1. Fe5B2Si (I4/mcm), pressure: 9 GPa: PBEsol electronic density of states near the Fermi level (within about 0.4 eV) 0.934 states/eV per atom, spin polarisation of the electronic states near the Fermi level -39.14 %, maximum site-projected spin moment 1.751 μ_B
2. Al2SSe2 (Cc), [001] axis strained uniaxially by +0.5%: r²SCAN CBM effective mass 0.27 m_0
3. Mn2Co21B6 (Fm-3m), -0.75% biaxial strain in the (001) plane: r²SCAN net spin moment 1.24 μ_B/atom
4. Cr2InNaO8 (C2/m): HSE06 formation energy from the elements -1.59 eV/atom
5. GaCd2LiSe3S (Cm), Cm-ordered, unlike-pair fraction 50%: PBEsol total energy minus that of the Cm configuration in which 67% of pairs are unlike 23.60 meV per atom
6. AgAlS2 (Pna21), +3% uniaxial strain along [001]: optB88-vdW calculated VBM–CBM gap 2.15 eV; vs experimental value: unstrained AgAlS2 (chalcopyrite, I-42d): band gap = 3.13 eV
7. Sn2MoO6 (P42/mnm): r²SCAN maximum site-projected spin moment 1.685 μ_B, median optical transition energy E_med 5.956 eV
8. AgCr3Se8 (C2/m), ferromagnetic configuration: r²SCAN a 10.61 angstrom, unit-cell edge length b 7.057 angstrom, lattice parameter c 7.649 angstrom, volumetric mass density 5.196 g/cm^3, avg. NN distance r_NN 2.295 angstrom, angle between the a and c axes of the conventional cell 91.38 degrees
9. NiAs-type magnesium telluride (P63/mmc), (0001) biaxial strain, ε = +3%: TPSS CBM effective mass 0.29 m_0
10. CuPt2Zr (I4/mmm): SevenNet-0 (machine-learned potential) C44 47.89 GPa, Poisson's ratio (Hill) 0.413
11. GaNi5As (P4/mmm): SevenNet-0 (machine-learned potential) (remark: without LO-TO splitting) highest phonon wavenumber at q = 0 (without LO–TO splitting) 265 cm⁻¹
12. GaPt5As (P4/mmm): TPSS formation energy from the elements -0.34 eV/atom
13. Mo3Se2S2Te2 (Cm), at 4.5 GPa: r2SCAN+rVV10 (remark: doubtful) CBM effective mass 0.57 m_0
14. HfRb4Se4 (I-42m): PBEsol calculated VBM–CBM gap 2.19 eV
15. W5Nb4Ta (P4/mmm): r²SCAN a 3.227 angstrom, lattice parameter c 16.13 angstrom, volumetric mass density 14.55 g/cm^3, avg. NN distance r_NN 2.793 angstrom
16. InGaP2 (P3m1): r²SCAN formation energy from the elements -0.40 eV/atom
17. arsenic pentasulfide (C2/m): optB88-vdW calculated minimum direct band gap 1.256 eV
18. Nb6Mg3O11 (P-3m1), (10-10) biaxial strain, ε = -0.75%: LC-ωPBE calculated minimum direct band gap 6.782 eV
19. Pb6S2SeTe3 (C2/m): rMGGAC (remark: doubtful) orientationally averaged effective hole mass (harmonic average) 0.144 m_0
20. Ga2In4N3As3 (P-4m2): PBEsol volume per atom 19.5 Å³/atom
21. NiSbO4 (I41md): PBEsol+DMFT highest long-lived on-site d-electron moment in the paramagnetic (PM) phase 0.822 μ_B, largest instantaneous d-electron local moment 1.418 μ_B, mass enhancement factor 3.154
22. Ga2ScAl3N4P2 (Cm), +2% biaxial strain in the (001) plane: N12 strain-induced change in total energy 6.988 meV per atom, mean biaxial stress (tension positive) 3.990 GPa
23. calcium squarate (I41/amd), [100] axis strained uniaxially by +0.8%: HSE06 calculated VBM–CBM gap 5.52 eV
24. MoLaO4 (I41/amd): MACE-MPA-0 (machine-learned potential) shear modulus (VRH average) 19.34 GPa, VRH Young's modulus 54.42 GPa, C11 110.0 GPa, C12 79.22 GPa, C13 77.23 GPa, C33 229.7 GPa